Computed values

crystal; case; method; remark; stable charge with the Fermi level at the VBM of Si [e]; stable charge with the Fermi level at the CBM of Si [e]
a regular Si-Si bond with added N near the interface of Si4O5N2 on Si(001); 0.1 Å into the amorphous Si4O5N2 from interface 2; DFT (r2SCAN); "one site in one model; shallow levels aren't counted; the defect moves or rebonds away from this site"; 0.00; -1
near-interface Si vacancy in Al₂O₃/Si(001); on the Si side, 8.6 Å from interface 1 (Al₂O₃ on the top (001) face of Si), site with 4 Si nearest neighbors; DFT (r2SCAN); "one site in one model; shallow levels aren't counted; a nearby site is lower; a lower state of another sort isn't counted; the defect moves or rebonds away from this site"; 1; -1